{"formula": "SnSeTe", "sg": "P-3m1", "case": "on the lattice of MoSeTe", "xc": "rVV10", "mean nearest-neighbour distance [angstrom]": 2.880, "Sn-site bond length averaged over the 6 nearest neighbours [angstrom]": 2.970}
{"formula": "ScSbSe2Te", "case": "free-standing 2D crystal, +2% biaxial strain in its plane", "xc": "LDA", "energy relative to the unstrained structure [meV atom⁻¹]": 5.698, "avg. in-plane σ_2D (tension > 0) [N/m]": 1.749}